Crystal, Space group, System, Theory, Remark, Result
amorphous Si₃N₄ substrate covered with NH₂ at 4.3 per nm² and NH at 4.3 per nm², -, "etch step (*N)3SiF + HF(g) + NH3(g) → (*N)2SiF2 + *NH + NH3(g) (HF breaking the Si-N back bond, with NH3 as the proton's relay), cleavage of the 1.73 Å bond of the Si initially coordinated by F at 1.60 Å and N at 1.73, 1.76 and 1.78 Å, cell area 1.16 nm²", HSE06-D3(BJ)//r2SCAN+rVV10, "not checked against measurements; one patch of a glass that a learned potential made; one site of one small amorphous model; the surface is metastable, as it has a lower form", coadsorption energy E_coads of both reactant molecules (negative = bound) -1.48 eV; reaction energy ΔE at the most favourable site found (isolated reactants to isolated products) -1.93 eV
LaCl₃(s), P63/m, etch reaction LaCl3(s) + 3 Hacac(g) → La(acac)3(g) + 3 HCl(g), ωB97M-V//r2SCAN+rVV10, only r2SCAN+rVV10 has a lab check's verdict, net reaction energy per atom removed 2.67 eV
gas-phase dissociative electron attachment e⁻ + PCl2(NEt2) → PCl2 + NEt2⁻, -, -, PBE0-D3(BJ)//ωB97X-D3(BJ), not checked against measurements, thermochemical onset at 0 K 2.36 eV
orthorhombic Hf₀.₅Zr₀.₅O₂(100) slab supported on non-crystalline SiO₂, -, Zr atom (bonded to 7 O at 2.02 to 2.31 Å; 2.2 Å from the defect's centre; 6.3 Å into the orthorhombic Hf0.5Zr0.5O2 from the interface) at an O vacancy (charge +2; 5.7 Å into the orthorhombic Hf0.5Zr0.5O2 from the interface) in a stack, PBEsol ΔSCF on HSE06 geometries, atoms' shifts narrowly missed their lab check; one small model of the interface; the alloy is an ordered stand-in; atoms move off their sites; the defect has rebonded away from its first site, Zr 3d binding energy shift with respect to the same atom without the defect 0.34 eV; Zr 3d initial-state shift referenced to the same atom without the defect 0.37 eV; final-state relaxation contribution to the Zr 3d BE shift vs. the same atom with no defect -0.03 eV
polar orthorhombic (Pca21) ZrO₂ with La on 6.25% of the cation sites and compensating vacancies on 1.56% of the O sites, -, "(111) thin film under -3% epitaxial strain, equal biaxial, one Zr₃₀La₂O₆₃ SQS supercell, single-domain, Cartesian 1 along the longest lattice vector of the polar cell, 3 along +P with fluorite as the zero of polarization", r2SCAN, not checked against measurements, "clamped-film piezoelectric coefficient d33,f along the film normal -18.75 pm/V"
tetragonal (P42/nmc) Hf₀.₅Zr₀.₅O₂:Lu with Lu at a cation-site fraction of 18.8% and compensating V_O at an O-site fraction of 4.69%, -, "σ = 0, single SQS configuration, Hf₁₃Zr₁₃Lu₆O₆₁", PBEsol, not checked against measurements; nearer to cubic than to tetragonal, calculated band gap (counting any defect levels) 3.71 eV
initially bare α-Al₂O₃(0001) with 10.2 × 10¹⁴ O atoms/cm² each replaced by 2 F, -, "periodic surface cell, 1.37 nm² in area", RPBE//r2SCAN+rVV10, "a rebuilt layer, which a real surface needn't reach", "modification-induced vacuum level shift, measured against the potential deep inside the slab 2.82 eV"
gaseous GaI, -, name: gallium monoiodide, ωB97M-V//ωB97X-D3(BJ), -, IP_vert 9.01 eV
cleavage of the SnH–F bond in gas-phase SnHF, -, -, CCSD(T)//ωB97X-D3(BJ), not checked against measurements, bond dissociation energy at 0 K 4.94 eV
an O vacancy holding one H in amorphous In-Ga-Zn oxide (In:Ga:Zn = 2:3:1), -, -, HISS, a learned potential made the glass; not checked against measurements; in r2SCAN it would probably ionise first at some sites, "σ_sites of the minimum single-hop barrier for H moving from a metal to a hydroxyl, q = +1 0.37 eV; standard deviation of the easiest single hop's barrier height over sites, for H hopping from metal to metal in charge state +1 0.62 eV"
amorphous InGaZnO4 (cooled at 270 K/ps), -, "O atom (bonded to 1 In, 2 Ga and 1 Zn at 1.86 to 2.20 Å), defect-free, quenched sample 7", HSE06 on r2SCAN geometries, "such values missed their lab check; a learned potential made the glass; the sign means little, as η is near 1", ¹⁷O quadrupole coupling C_Q (eQV_zz/h) 1.81 MHz
c-Si, -, "gallium-aluminum pair (Ga_Si–Al_Si), charge -1, spin 1/2, about C3v symmetry, nucleus: Si with 3 Si at 2.34 to 2.35 Å and 1 Al at 2.41 Å, 4.04 Å from the atom with the most spin, mean of 3 alike", PBEsol on HSE06 geometries, -, N↑ − N↓ in the atom's Voronoi cell 0.026 electrons
the reaction BH3* + Cl* → BH2* + HCl* on Rh(111) precovered with 4.0 Cl per nm², -, 1.01 nm² cell, r2SCAN+rVV10//rev-vdW-DF2, "the same calculation in rev-vdW-DF2 missed its lab check on clean surfaces' barriers; only an estimate, as no saddle converged; the slab's lower magnetic state isn't used", activation energy relative to the separately adsorbed reactants 1.12 eV
cyclo[CH2CH2CH2CH2CH2] adsorbed on Si-terminated C49-TiSi2(021) (axes a < c < b), -, -, r2SCAN+rVV10//rev-vdW-DF2, the same calculation in rev-vdW-DF2 missed its lab check on binding energies, "adsorption Gibbs free energy ΔG_ads(T, p) at T = 200 °C and p = 10 Pa, harmonic approximation 0.75 eV; adsorption Gibbs free energy ΔG_ads(T, p) at T = 300 °C and p = 10 Pa, harmonic approximation 0.98 eV; adsorption Gibbs free energy ΔG_ads(T, p) at T = 400 °C and p = 10 Pa, harmonic approximation 1.20 eV"
V_O in a-In-Ga-Zn-O (In:Ga:Zn = 2:1:2), -, -, r2SCAN + transition-state theory, a learned potential made the glass; not checked against measurements, "sample-to-sample standard deviation of the diffusion activation energy, charge +2, 100–400 °C 0.14 eV"
the reaction CH3C(CH)O* + O* → CH3C(C)O* + OH* on Ni(111), -, -, optB88-vdW//rev-vdW-DF2, the same calculation in rev-vdW-DF2 missed its lab check, activation energy relative to the separately adsorbed reactants 1.33 eV
non-crystalline HfF₄, -, "reaction Hf* + 4 F* + 3 Zn(C2H5)2(g) → Hf vacancy + HfF(C2H5)3(g) + 3 ZnF(C2H5)(g) at a top Hf atom (originally bonded to 6 F), periodic surface cell, 1.39 nm² in area", ωB97M-V//r2SCAN+rVV10, r2SCAN+rVV10 missed its lab check on which materials etch; one site of one small amorphous model, net reaction energy per atom removed 6.59 eV
amorphous Ta₂O₅ with 4.7×10¹⁴ OH/cm², -, "bis(ethylcyclopentadienyl)ruthenium adsorbed on a full inhibitor layer of acetylacetone (enol) (bound by Hacac + OH* → C5H7O2* + H2O; 3.1 per nm²), 1.27 nm² of surface per supercell", transition-state theory on rev-vdW-DF2//r2SCAN+rVV10, not checked against measurements; crowded by its periodic images; one patch of a glass that a learned potential made; the slab has a lower form; with estimated vibrations, Arrhenius activation energy of molecular desorption at 250 °C 0.69 eV; common logarithm of k_des in s⁻¹ for the molecularly adsorbed species leaving intact at 150 °C 10.0; common logarithm of k_des in s⁻¹ for the molecularly adsorbed species leaving intact at 250 °C 11.6; common logarithm of k_des in s⁻¹ for the molecularly adsorbed species leaving intact at 350 °C 12.6
amorphous ZrO2 on amorphous Al2O3, -, O atom (bonded to 3 Al at 1.81 to 1.83 Å; 2.4 Å from the defect's centre; 3.9 Å into the amorphous Al2O3 from the interface) at an O vacancy (charge 0; 5.2 Å into the amorphous Al2O3 from the interface) in a stack, HSE06 ΔSCF, atoms' shifts narrowly missed their lab check; one small model of the interface, O 1s binding energy shift with respect to the same atom without the defect 0.23 eV
AlH(CH₃)Cl(ads) → Al(CH₃)Cl(ads) + H(ads) on Al-terminated Al₃Ti(110), -, -, r2SCAN+rVV10//rev-vdW-DF2, the same calculation in rev-vdW-DF2 missed its lab check, reaction barrier measured from the adsorbed reactant 0.40 eV; saddle-point energy with respect to the gaseous reactant -1.57 eV
L10 PtCd, -, "(101)-oriented single crystal, current in the (101) plane at 90° to [010], completely diffuse boundary scattering at the surfaces", r2SCAN + a Boltzmann size-effect model, not checked against measurements; its bulk resistivity comes from a calculation that missed its lab check, "line resistivity at 295 K (5 nm CD, aspect ratio 1) 25.3 μΩ cm; line resistivity at 295 K (10 nm CD, aspect ratio 1) 14.2 μΩ cm; line resistivity at 295 K (20 nm CD, aspect ratio 1) 8.65 μΩ cm"
"EtNH2 adsorbed on Si0.5Ge0.5(100)-(2×1), with one H on each dimer atom", -, "coverage 0.82 per nm², intact", HSE06-D3//r2SCAN+rVV10, not checked against measurements; one random arrangement of the alloy, ΔE_ads (negative means binding) -0.37 eV
gas-phase ion-pair formation e⁻ + Mo(cod)(CO)2 → Mo(CO)2⁻ + cod⁺ + e⁻, -, "cod: 1,5-cyclooctadiene", ωB97M-V//ωB97X-D3(BJ), not checked against measurements, thermochemical onset at 0 K 10.30 eV
bulk SiGe (F-43m) in which 1.56% of the silicon sites are occupied by bismuth (impurity density 3.7×10²⁰ cm⁻³), -, "non-SOC calculation, ordered alloy host at its undoped r2SCAN lattice constants, periodic neutral impurity array", r2SCAN, not checked against measurements, height of the Fermi level above the conduction band bottom 0.133 eV
"Mo(110), with half a layer of O in threefold hollows (2×1)", -, "reaction AlMe3 → AlMe2* + Me* (dissociative adsorption), 1.12 nm² cell", r2SCAN+rVV10, -, ΔZPE_ads before reaction 0.04 eV; ΔZPE of reaction (separated reactants → product) 0.06 eV
interstitial O in amorphous In-Ga-Zn-O with an In:Ga:Zn atomic ratio of 2:1:3, -, "at a site where it rests at charge 0 as a peroxide ion, with O bonded to Zn at 1.99 Å, Zn at 2.01 Å, Zn at 2.41 Å, and O bonded to Zn at 2.05 Å, Zn at 2.18 Å, In at 2.27 Å", r2SCAN, "a learned potential made the glass; not checked against measurements, and a related check on crystals missed; one site in one model; includes a lasting rearrangement of the glass", (0/2−) thermodynamic transition level above the valence band edge 0.62 eV
an N dangling bond (backed by two Si) with added F near the interface of nitrided SiO2 on Si(001), -, 2.0 Å into the amorphous SiO2 from interface 2, HSE06, "one site in one model; the site was built around H, so may be tight; a lower structure may be missing; not checked against measurements", "defect passivation energy with chemical potentials set by F₂ molecules (Fermi energy at Si midgap, negative if exothermic) -1.08 eV; energy of the passivation reaction consuming HF and liberating 1/2 H₂, for a Fermi level in the middle of the Si gap (negative values exothermic) 1.83 eV"
amorphous 4:1:1 indium-gallium-zinc oxide, -, "O atom (bonded to 1 In, 1 Ga and 1 Zn; to 3 In and 1 Ga without the defect; 2.33 Å from the defect) at an O vacancy holding one H (charge -1; as H on metal; the missing O was bonded to 3 In and 1 Ga; nearest metals In at 1.6 Å, In at 1.7 Å, In at 2.5 Å, In at 3.3 Å and In at 3.4 Å)", LAK on r2SCAN geometries, "such values missed their lab check; a learned potential made the glass; it may ionize in a larger cell; metals trap two of the electrons, and in HSE06 such forms are almost never as stable as charge +1", ¹⁷O quadrupole coupling C_Q (eQV_zz/h) 2.68 MHz
parallel bilayer of WSi2N4 on MoSi2N4 with its upper layer shifted 1/6 of the cell's long diagonal from AbBcBbA AbBcBbA stacking, -, "sites lettered from the bottom, anions in capitals, strained to a common lattice, AbBcBbA BcCaCcB is at 1/3", r2SCAN+rVV10, not checked against measurements, energy relative to AbBcBbA BcCaCcB stacking 37.92 meV per unit cell; distance from the top atomic plane of the lower layer to the bottom atomic plane of the upper layer 3.253 Å; ΔV (top vacuum − bottom vacuum) 27.3 mV
gas-phase reaction e + RuOBr₃ → RuOBr₂ + Br⁺ + 2e, -, -, CCSD(T)//ωB97X-D3(BJ), not checked against measurements; some of this molecule's thresholds have a large triples correction; a ground state's spin is unsure; spin-contaminated, thermochemical onset at 0 K 13.52 eV
aqueous [TeO₂F₄]²⁻ ion, -, "singlet state, octahedral geometry", B3LYP-D4/C-PCM with no outer waters, -, zero point energy E_ZP 32.8 kJ mol⁻¹; coordination number of Te 6
"(Ca, Zr)-codoped w-GaN with Ca on 8.33% and Zr on 8.33% of cation sites", -, "σ = 0, single SQS configuration, Ga₄₀Ca₄Zr₄N₄₈", PBEsol, not checked against measurements, piezoelectric coupling coefficient k_t^2 3.7 %